Calculated properties

Crystal; Space group; Functional; Result
HfTiN2; R3m; r2SCAN; formation energy -1.67 eV per atom
Ni₃WO₆; R3, #146; r2SCAN; magnetic moment 0.20 Bohr magnetons per atom
NbMoSSe₃; P3m1, #156; GFN1-xTB (tight binding); atomic volume 18.2 Å³ per atom
InGa₄N₅; I4̄, #82; MACE-MPA-0 (machine-learned potential); "polycrystalline shear modulus in the Voigt-Reuss-Hill approximation 86.37 GPa; aggregate Young's modulus Y (VRH) 216.6 GPa; second-order elastic constant C11 238.9 GPa; second-order elastic constant C12 87.24 GPa; second-order elastic constant C13 114.3 GPa; second-order elastic constant C33 212.4 GPa"